First-principles data

an adlayer of (CH3)3CN on Si-terminated hexagonal MoSi2(10-11), 1.78 nm² cell by rev-vdW-DF2 (remark: not checked against measurements; the surface itself rearranges) => adsorbate formation energy, averaged over all adsorbates at 5.6/nm², with respect to CH4(g), NH3(g) and H2(g) 3.80 eV
an adlayer of Cp on Ni/Si-terminated NiSi(010) (axes b < a < c), 1.16 nm² cell by rev-vdW-DF2 (remark: not checked against measurements; a forced packing, past saturation) => average formation energy per adsorbate with respect to CH4 and H2 gases, 4.3 adsorbates/nm² 5.33 eV
adlayer of Cp on Al-terminated γ-TiAl(110), supercell area of 1.83 nm² by RPBE//rev-vdW-DF2 (remark: not checked against measurements) => average formation energy per adsorbate with respect to CH4 and H2 gases, 0.5 adsorbates/nm² 6.52 eV, average formation energy per adsorbate with respect to CH4 and H2 gases, 1.1 adsorbates/nm² 6.54 eV, average formation energy per adsorbate with respect to CH4 and H2 gases, 1.6 adsorbates/nm² 6.54 eV, average formation energy per adsorbate with respect to CH4 and H2 gases, 2.2 adsorbates/nm² 6.56 eV, average formation energy per adsorbate with respect to CH4 and H2 gases, 2.7 adsorbates/nm² 6.79 eV, average formation energy per adsorbate with respect to CH4 and H2 gases, 3.3 adsorbates/nm² 6.95 eV
C5H4Et adsorbed on Mo(110), supercell area of 1.75 nm² by optB88-vdW//rev-vdW-DF2 (remark: not checked against measurements) => average formation energy per adsorbate with respect to CH4 and H2 gases, 4.0 adsorbates/nm² 5.61 eV
SiH adlayer on Si-terminated TaSi2(10-12), supercell area of 1.53 nm² by r2SCAN+rVV10//rev-vdW-DF2 (remark: not checked against measurements; the surface itself rearranges) => average formation energy per adsorbate with respect to SiH4 and H2 gases, 7.9 adsorbates/nm² -0.53 eV, average formation energy per adsorbate with respect to SiH4 and H2 gases, 11.8 adsorbates/nm² -0.30 eV
CH3O-covered Cu(111), supercell area of 0.9 nm² by r2SCAN+rVV10//rev-vdW-DF2 (remark: the surface itself rearranges; at best metastable in rev-vdW-DF2; a forced packing, past saturation) => adsorbate formation energy, averaged over all adsorbates at 11.1/nm², with respect to CH4(g), H2O(g) and H2(g) 1.50 eV
NH2 adlayer on the Co/Si-terminated CoSi2(110) surface, supercell area of 1.21 nm² by r2SCAN+rVV10//rev-vdW-DF2 (remark: not checked against measurements) => average formation energy per adsorbate with respect to NH3 and H2 gases, 0.8 adsorbates/nm² -1.17 eV, average formation energy per adsorbate with respect to NH3 and H2 gases, 3.3 adsorbates/nm² -1.14 eV, average formation energy per adsorbate with respect to NH3 and H2 gases, 4.9 adsorbates/nm² -1.12 eV, average formation energy per adsorbate with respect to NH3 and H2 gases, 6.6 adsorbates/nm² -0.97 eV, average formation energy per adsorbate with respect to NH3 and H2 gases, 8.2 adsorbates/nm² -0.86 eV, average formation energy per adsorbate with respect to NH3 and H2 gases, 9.9 adsorbates/nm² -0.73 eV
IrSi(011) (axes b < a < c), Si-terminated, with an atomic I adlayer, supercell area of 1.57 nm² by optB88-vdW//rev-vdW-DF2 (remark: not checked against measurements) => adlayer formation energy per adsorbate at 10.2/nm², with gas-phase I2 as the reference state -0.96 eV